We ran LDA on Ca substituting for Sr in antiperovskite Sr3SnO (space group Pm-3m) (1 in 24) (remark: doubtful: it includes the strain energy of another functional's geometry) and found that its energy of substitution is -0.13 eV.
When cobalt-site gallium in CoTe (space group P4/nmm) (1/16 substitution) is calculated with rVV10, the energy of substitution is 0.26 eV.
When Te substituting for As in Al4P2AsSb (space group Amm2) (1 in 6) is calculated with LDA (remark: doubtful: it includes the strain energy of another functional's geometry), the energy of substitution is 0.79 eV.
When tellurium-site selenium in TeO2 (space group C2/c) (1/8 substitution) is calculated with rVV10, the energy of substitution is 1.26 eV.
When zirconium-site hafnium (11-fold site) in Bi2AuZr6 (space group P31m) (1/18 substitution) is calculated with r2SCAN+SOC (remark: doubtful: it includes the strain energy of another functional's geometry), the energy of substitution is 0.44 eV.
We ran rVV10 on palladium-site cobalt in PdSe2 (space group P2_1/c) (1/12 substitution) and found that its energy of substitution is 0.20 eV.
When tin-site vanadium in SnNbS2Se2 (space group P-3m1) (1/4 substitution) is calculated with HSE06 (remark: doubtful: it includes the strain energy of another functional's geometry), the energy of substitution is -2.04 eV.
We ran PET-MAD-S 1.6 (machine-learned potential) on C substituting for P (site 2 of 2) in Al3NPAs (space group P1) (1 in 8) and found that its energy of substitution is 1.42 eV.
When tin-site indium (site 1 of 7) in Sn7Ge6Si3 (space group Pm) (1/14 substitution) is calculated with HSE06, the energy of substitution is 0.25 eV.
When silicon-site ruthenium in B20 NiSi (1/16 substitution) is calculated with PET-OMat-S (machine-learned potential), the energy of substitution is -1.21 eV.
When Cl substituting for Se (site 2 of 3) in InGa3TeSe3 (space group P3m1) (1 in 12) is calculated with LDA (remark: doubtful: it includes the strain energy of another functional's geometry), the energy of substitution is 0.29 eV.
When bismuth-site tin (site 2 of 2) in InBi2ScO6 (space group R3) (1/8 substitution) is calculated with PBEsol, the energy of substitution is 0.44 eV.
When zirconium-site niobium in TiZrSe4 (space group P2/m) (1/4 substitution) is calculated with rVV10, the energy of substitution is 1.70 eV.
When As substituting for N in Sr2RhPtN (space group P4/mmm) (1 in 6) is calculated with HSE06, the energy of substitution is 1.62 eV.
We ran PBEsol on iron-site copper in FeW2B2 (space group P4/mbm) (1/6 substitution) and found that its energy of substitution is 1.09 eV.
We ran r2SCAN+D3(BJ)-ATM on Se substituting for Si in reidite (ZrSiO4) (space group I41/a) (1 in 4) and found that its energy of substitution is 8.59 eV.
We ran vdW-DF-cx on lutetium-site tantalum in zircon-type VLuO4 (1/6 substitution) (remark: doubtful: it includes the strain energy of another functional's geometry) and found that its energy of substitution is 4.50 eV.
When iridium-site nickel in IrZrP (space group P31m) (1/9 substitution) is calculated with PBEsol, the energy of substitution is -0.05 eV.
We ran r2SCAN+D3(BJ) on polonium-site arsenic (6-fold site) in RaPo3 (space group P4/mbm) (1/24 substitution) (remark: doubtful: it includes the strain energy of another functional's geometry) and found that its energy of substitution is 1.10 eV.
We ran BLYP on tungsten-site zinc in tetragonal WO3 (space group P4/ncc) (1/8 substitution) (remark: doubtful: it includes the strain energy of another functional's geometry) and found that its energy of substitution is 11.28 eV.
When tin-site tellurium in α-SnO (1/16 substitution) is calculated with r2SCAN (remark: doubtful: it includes the strain energy of another functional's geometry), the energy of substitution is 3.50 eV.
We ran PET-MAD-S 1.6 (machine-learned potential) on yttrium-site strontium (15-fold site) in Mn5Si3-type Y5Si3 (1/20 substitution) and found that its energy of substitution is 0.96 eV.
When ruthenium-site copper in Ga3RuTb (space group Pm-3m) (1/6 substitution) is calculated with HSE06 (remark: doubtful: it includes the strain energy of another functional's geometry), the energy of substitution is 1.14 eV.
When Te substituting for Se (next to 1 Mn, 1 Nb and 2 V) in NbVMnSe4 (space group P1) (1 in 16) is calculated with r2SCAN (remark: doubtful: the cells may differ in a second way, such as a distortion that only some of them made, so their differences needn't come from the stated change), the energy of substitution is 0.52 eV.